With r2SCAN meta-GGA, we obtain for hexagonal Nb2Fe3Al (11-20) (P63/mmc) a WF of 4.2 eV.

With r2SCAN meta-GGA, we obtain for orthorhombic Ta3Mo (010) (Immm) a WF of 4.8 eV.

Calculations on rhombohedral Ti5Al2CN2 (01-18) (R-3m) with r2SCAN meta-GGA yield a WF of 3.3 eV.

Calculations on A15 Zr3Au (321) with r2SCAN+rVV10 yield a WF of 3.5 eV.

Calculations on orthorhombic BaPt5Ge2 (001) (Immm) with r2SCAN meta-GGA yield a WF of 2.8 eV.

With r2SCAN meta-GGA, we obtain for orthorhombic Ti2P (210) (Pnma) a WF of 4.0 eV.

With r2SCAN meta-GGA, we obtain for the (02-21) surface of Nb2CuAl3 (R-3m) a WF of 4.3 eV.

Calculations on tetragonal Zr4AlGe7 (116) (I-4m2) with r2SCAN meta-GGA yield a WF of 4.2 eV.